{"compound": "Ge4 Pd3", "space_group": "No. 166", "method": "vdW-DF3-opt1", "remark": "doubtful: it includes the strain energy of another functional's geometry", "E_form [eV per atom]": -0.29}
{"compound": "C2 N2 Ni1 S2", "space_group": "No. 12", "system": "neutral N antisite on the S site, 42-site supercell, all Δμ = 0 relative to the elemental phases", "method": "LDA", "remark": "doubtful: it includes the strain energy of another functional's geometry", "ΔE_f [eV]": 1.36}
{"compound": "C7 Hf3 Ta4", "space_group": "No. 1", "system": "neutral C vacancy (site 5 of 7), 42-site supercell, all Δμ = 0 relative to the elemental phases", "method": "vdW-DF3-opt2", "remark": "doubtful: it includes the strain energy of another functional's geometry", "ΔE_f [eV]": 1.37}
{"compound": "Ag12 Au2 In5", "space_group": "No. 12", "system": "(110)-oriented surface, film 13.3 angstroms in thickness", "method": "optPBE-vdW", "remark": "doubtful", "near-Fermi-level density of states (DOS, window half-width ≈ 0.2 eV) [states/eV per atom]": 0.329}
{"compound": "Br3 Cs1 K2", "space_group": "No. 71", "method": "HSE06", "unit cell dimension a [Å]": 4.849, "b [Å]": 6.989, "c lattice constant [Å]": 14.68, "calculated density [g/cm³]": 3.010, "mean distance to the closest neighbouring atom [Å]": 3.354, "minimum distance between any two atoms [Å]": 3.298}
{"compound": "low-temperature orthorhombic NaCN", "space_group": "Pmmn", "system": "(001) surface, 4.9 Å film", "method": "HSE06", "calculated energy gap [eV]": 6.41}
{"compound": "Ca1 Ir2 Si2 Sr1", "space_group": "No. 99", "method": "HSE06", "near-Fermi-level density of states (DOS, window half-width ≈ 0.4 eV) [states/eV per atom]": 0.390}
{"compound": "Ir3 Si1", "space_group": "No. 140", "system": "(101)-oriented surface, film 8.7 angstroms in thickness", "method": "PBEsol", "workfunction [eV]": 5.20}
{"compound": "As2 Ba1 Ge1", "space_group": "No. 122", "system": "(110)-oriented surface, film 15.8 angstroms in thickness", "method": "PBEsol", "ionization energy [eV]": 3.70}
{"compound": "Ga1 Mn2 W1", "space_group": "No. 225", "method": "PBEsol", "near-Fermi-level density of states (DOS, window half-width ≈ 0.4 eV) [states/eV per atom]": 0.828, "spin polarisation of the electronic states near the Fermi level [%]": -44.59, "maximum atom-resolved spin moment [Bohr magnetons]": 0.545}
{"compound": "La1 Nb2 O6", "space_group": "No. 12", "system": "(010)-oriented surface, film 8.1 angstroms in thickness", "method": "PBEsol", "calculated smallest direct gap [eV]": 0.830}
{"compound": "Hf1 N8 Ti6 Zr1", "space_group": "No. 69", "method": "LDA", "remark": "doubtful: it includes the strain energy of another functional's geometry", "ΔH_mix relative to HfTi₃N₄ (Pmmm) and ZrTi₃N₄ (Pmmm) [meV/atom]": -0.238}
{"compound": "Nb4 S3 Se3", "space_group": "No. 6", "method": "HSE06", "near-Fermi-level density of states (DOS, window half-width ≈ 0.4 eV) [states/eV per atom]": 0.325}
{"compound": "In3GaAl4As8", "space_group": "Cm", "system": "neutral In vacancy (site 3 of 3), 32-atom cell, from the pure elements", "method": "HSE06", "remark": "doubtful: it includes the strain energy of another functional's geometry", "ΔE_f [eV]": 4.01}
{"compound": "Pb4 S1 Se2 Te1", "space_group": "No. 160", "system": "(112̄0)-oriented surface, film 8.7 angstroms in thickness", "method": "HSE06", "calculated smallest direct gap [eV]": 1.834}
{"compound": "Ge3 Si1", "space_group": "No. 11", "system": "neutral Ge vacancy (site 1 of 3), (001) biaxial strain ε = +2% (a {10-10} plane of the underlying hexagonal structure), 32 atoms per cell", "method": "PBEsol", "remark": "doubtful: the moment doesn't fit the electron count, so bands are partly filled on this k-mesh", "net spin magnetisation per cell [Bohr magnetons]": 0.537, "maximum atom-resolved spin moment [Bohr magnetons]": 0.103}
{"compound": "Mo1 Ni3 Pt3", "space_group": "No. 176", "system": "(0001)-oriented surface, film 6.4 angstroms in thickness", "method": "HSE06", "calculated energy gap [eV]": 0.00}
{"compound": "Hf2 Ru1 Si2", "space_group": "No. 12", "system": "neutral Ru vacancy, 30-site supercell, all Δμ = 0 relative to the elemental phases", "method": "r2SCAN+SOC", "remark": "doubtful: it includes the strain energy of another functional's geometry", "ΔE_f [eV]": 2.29}
{"compound": "Cs2Rb2KNaAs2", "space_group": "P3m1", "method": "MS1", "remark": "doubtful: it includes the strain energy of another functional's geometry", "E_form [eV per atom]": -0.32}
{"compound": "CoNi4", "space_group": "I4/m", "method": "HSE06", "volume per atom [Å3/atom]": 11.2}
{"compound": "Ag1 Ca3 In2", "space_group": "No. 123", "system": "(110)-oriented surface, film 7.8 angstroms in thickness", "method": "r²SCAN", "mean distance to the closest neighbouring atom [Å]": 3.196, "z_max − z_min of the slab's atomic positions [Å]": 5.747, "minimum distance between any two atoms [Å]": 3.016}
{"compound": "Cu2 Se3 Si1 Te1 Zn1", "space_group": "No. 8", "system": "neutral Cu antisite on the Te site, 32 atoms per supercell", "method": "r2SCAN+D3(BJ)-ATM", "remark": "doubtful", "net spin magnetisation per cell [Bohr magnetons]": 0.333, "maximum atom-resolved spin moment [Bohr magnetons]": 0.042}
{"compound": "Ru1 Ta11", "space_group": "No. 71", "system": "(001)-oriented surface, film 20.6 angstroms in thickness", "method": "r2SCAN+SOC", "remark": "doubtful: it includes the strain energy of another functional's geometry", "γ_surf [J/m^2]": 2.74}
{"compound": "Nb1 S8 Zr3", "space_group": "No. 166", "system": "two-dimensional (2D) nanosheet, layer count 2", "method": "v2-sregTM", "workfunction [eV]": 5.49}
{"compound": "Al1 Y1", "space_group": "No. 63", "system": "(001)-oriented surface, film 8.8 angstroms in thickness", "method": "rev-vdW-DF2", "workfunction [eV]": 3.72}
{"compound": "Al3 Cu2 Ni1 Zr3", "space_group": "No. 189", "method": "PBEsol", "remark": "without LO-TO splitting", "highest phonon wavenumber at q = 0 (without LO–TO splitting) [cm⁻¹]": 355}
{"compound": "Al5 Ga1 N5 P1", "space_group": "No. 146", "method": "HSE06", "optical transition energy (median) [eV]": 8.522, "ΔH_mix relative to Al₆N₅P (R3) and Ga₆N₅P (R3) [meV/atom]": -8.025}
{"compound": "Ni6HfGe4", "space_group": "P-6m2", "system": "Au substituting for Ni (11-fold site), 1 in 18", "method": "HSE12s", "near-Fermi-level density of states (DOS, window half-width ≈ 0.4 eV) [states/eV per atom]": 0.347}
{"compound": "Co2 Ge4 Ti2 Zr1", "space_group": "No. 12", "method": "mBEEF", "remark": "doubtful: it includes the strain energy of another functional's geometry", "ΔH_mix relative to Co₂Ti₃Ge₄ (C2/m) and Co₂Zr₃Ge₄ (C2/m) [meV/atom]": -26.22}
{"compound": "scheelite-type CaMoO₄", "system": "(001)-oriented surface, film 8.5 angstroms in thickness", "method": "HSE06@PBE", "electron affinity χ [eV]": 3.34}
{"compound": "AmCl3", "space_group": "P63/m", "system": "(0001) surface, 8.2 Å film", "method": "GAM", "remark": "doubtful", "calculated energy gap [eV]": 0.00}
{"compound": "Mg2Cd4SeTe5", "space_group": "Pmm2", "system": "Au substituting for Mg (site 2 of 2), 1 in 4", "method": "PET-OMat-S (machine-learned potential)", "substitution energy E_sub [eV]": 2.12}